DFT results

Sb substituting for Sn in Mg3Au4Sn [Im-3m] (1 in 4) was studied in r2SCAN+SOC, where its substitutional energy equals 0.51 eV. Within rMS-RPBEl, an Ag-on-Tl substitution in Hf$_2$TlC MAX phase (1 in 8) (remark: doubtful: it includes the strain energy of another functional's geometry) is found to have a substitutional energy of 0.91 eV. A Pb-on-Sb substitution in tetragonal Ca1 P2 Pt7 Sb2 [I4/mmm, no. 139] (1 in 4) was studied in DFT (r2SCAN), where its substitutional energy equals 0.27 eV. Within DFT (r2SCAN), a Mo-on-Fe substitution in tetragonal Ca1 Fe1 Ni1 Si2 [I$\bar{4}$m2, no. 119] (1 in 5) is found to have a substitutional energy of 0.23 eV. Within SCAN, a Pb-on-Ba substitution in cubic Ba2 O6 Sn1 Ti1 [Fm$\bar{3}$m, no. 225] (1 in 8) (remark: doubtful: it includes the strain energy of another functional's geometry) is found to have a substitutional energy of 4.62 eV. Pb_{Cu} (site 1 of 2) in kesterite Cu₂GeS₄Zn [I-4] (1 in 8) was studied in GAM, where its substitutional energy equals 1.98 eV. Within PET-OMat-S (machine-learned potential), Tl substituting for Ga in InGaAs2 [R-3m] (1 in 7) is found to have a substitutional energy of 0.42 eV. A Sc-on-Hf substitution (14-fold site) in Ti2Ni-type Hf$_2$Pt (1 in 16) was studied in SCAN+rVV10 (remark: doubtful: it includes the strain energy of another functional's geometry), where its substitutional energy equals -0.40 eV. Within DFT (r2SCAN), a Br-on-O substitution in β-PbO$_2$ (1 in 16) is found to have a substitutional energy of 1.58 eV. A Cl-on-O substitution in tetragonal Ba2 Mo1 O6 Ti1 [I4/mmm, no. 139] (1 in 18) was studied in hybrid DFT (HSE06) (remark: doubtful: the cells may differ in a second way, such as a distortion that only some of them made, so their differences needn't come from the stated change), where its substitutional energy equals 3.40 eV. Within hybrid DFT (HSE06), a Cl-on-F substitution (site 3 of 3) in triclinic Cs3 Cu1 F6 [P$\bar{1}$, no. 2] (1 in 18) (remark: doubtful: it includes the strain energy of another functional's geometry) is found to have a substitutional energy of 1.80 eV. Within optB88-vdW, an Al-on-Pt substitution in trigonal Pt1 S4 Ti1 [P$\bar{3}$m1, no. 164] (1 in 6) (remark: doubtful: it includes the strain energy of another functional's geometry) is found to have a substitutional energy of -1.69 eV. Within AM05, a B-on-C substitution in cubic C1 Mg2 Rh6 [Fm$\bar{3}$m, no. 225] (1 in 4) (remark: doubtful: it includes the strain energy of another functional's geometry) is found to have a substitutional energy of -0.63 eV. Within PET-OMat-S+D3(BJ) (machine-learned potential), a Ge-on-As substitution (next to 4 Al) in trigonal Al3 As2 In1 Sb2 [P3m1, no. 156] (1 in 8) is found to have a substitutional energy of 0.98 eV. Within DFT (r2SCAN), a Bi-on-Ti substitution in Ti$_2$AlN MAX phase (1 in 16) is found to have a substitutional energy of 5.46 eV. Within DFT-PBEsol, a Ta-on-Nb substitution in cubic K2 Nb1 O6 Sn1 [Fm$\bar{3}$m, no. 225] (1 in 4) is found to have a substitutional energy of -0.67 eV. A Pd-on-Ni substitution in β1-Ni$_3$Si (1 in 24) was studied in DFT (r2SCAN), where its substitutional energy equals 0.48 eV. Within r2SCAN+SOC, a S-on-Te substitution (site 1 of 3) in a sheet of Ta2 Te3 (1 in 18) (remark: doubtful: it includes the strain energy of another functional's geometry) is found to have a substitutional energy of -1.05 eV. A Sr-on-Ba substitution (site 1 of 2) in rhombohedral Ba4 La3 Te8 Y1 [R$\bar{3}$m, no. 166] (1 in 8) was studied in r2SCAN+D3(BJ)+SOC (remark: doubtful: it includes the strain energy of another functional's geometry), where its substitutional energy equals 0.41 eV. Within DFT-PBEsol, Ge substituting for Al (next to 8 Al and 4 W) in Ti2WAgAl8 [P4mm] (1 in 16) is found to have a substitutional energy of 0.63 eV. Within DFT (r2SCAN), P substituting for Se (next to 3 Cd and 1 Zn) in Cd3Zn5S5Se3 [Pm] (1 in 6) is found to have a substitutional energy of 1.99 eV. A Ge-on-Pd substitution in L12 PdCu$_3$ (1 in 8) was studied in DFT (LDA) (remark: doubtful: it includes the strain energy of another functional's geometry), where its substitutional energy equals -0.01 eV. Within AM05, a Cu-on-Si substitution in orthorhombic Hf1 Pt1 Si1 [Pnma, no. 62] (1 in 8) (remark: doubtful: it includes the strain energy of another functional's geometry) is found to have a substitutional energy of 2.00 eV. Ga substituting for Si (site 2 of 2) in BaSi2 [C2/m] (1 in 16) was studied in DFT (r2SCAN), where its substitutional energy equals -0.43 eV.